{"formula": "MgMn2Pd5", "sg": "C2/m", "case": "Ag replacing Pd (Ag_Pd) (next to 2 Mg, 4 Mn and 6 Pd), 1/20 substitution", "xc": "PBEsol", "remark": "doubtful: it relaxed to a cell whose proportions differ from the given one's by over 8%", "density of states within about 0.4 eV of the Fermi energy [states/eV per atom]": 0.466, "total spin magnetic moment of the cell [μ_B]": 0.100, "largest atomic spin magnetic moment [μ_B]": 3.723}
{"formula": "LiAlSe2", "sg": "I-42d", "xc": "PBEsol", "enthalpy of formation [eV/atom]": -1.06}
{"formula": "PbCO2Cl", "sg": "C2/m", "case": "(110)-oriented surface, 12.4-Å-thick slab", "xc": "r2SCAN", "VBM depth below vacuum [eV]": 6.77}
{"formula": "ordered Hf0.8Ti0.2C", "sg": "I4/m", "case": "Ta replacing Ti (Ta_Ti), 1/4 substitution", "xc": "LDA", "density of states within about 0.4 eV of the Fermi energy [states/eV per atom]": 0.157}
{"formula": "NbSe5", "case": "Br replacing Se (Br_Se) (next to 1 Nb and 2 Se) in a sheet, 1/30 substitution", "xc": "PBEsol", "density of states within about 0.4 eV of the Fermi energy [states/eV per atom]": 0.363}
{"formula": "WCo4Al", "sg": "P-3m1", "case": "(10-10) surface, 12.0 Å film", "xc": "HSE06", "net spin moment [μB per atom]": 1.33}
{"formula": "TaSnS2Se2", "sg": "P-3m1", "xc": "PBEsol", "density of states within about 0.4 eV of the Fermi energy [states/eV per atom]": 0.299}
{"formula": "Rb2LiCdF6", "sg": "Fm-3m", "case": "neutral F self-interstitial (F_i), 40-atom supercell, referenced to the pure elements", "xc": "PBEsol", "defect formation enthalpy ΔH_f [eV]": 0.55}
{"formula": "potassium hydrogen selenite", "sg": "P-1", "case": "Cl replacing O (Cl_O) (next to 1 H and 1 Se), 1/12 substitution", "xc": "PBEsol", "total spin magnetic moment of the cell [μ_B]": 1, "largest atomic spin magnetic moment [μ_B]": 0.226}
{"formula": "CuZn2Al", "sg": "I4/mmm", "case": "(100) surface, 3.8 Å film", "xc": "PBEsol", "density of states within about 0.2 eV of the Fermi energy [states/eV per atom]": 0.509}
{"formula": "Sc4Pd2AuIn", "sg": "R-3m", "case": "(11-20)-oriented surface, 7.1-Å-thick slab", "xc": "r2SCAN", "E_vac − E_F [eV]": 3.72}
{"formula": "Ta2RuCo5", "sg": "Cmmm", "case": "Ag replacing Ru (Ag_Ru), 1/4 substitution", "xc": "AM05", "remark": "doubtful: it includes the strain energy of another functional's geometry", "ΔE_sub [eV]": 1.19}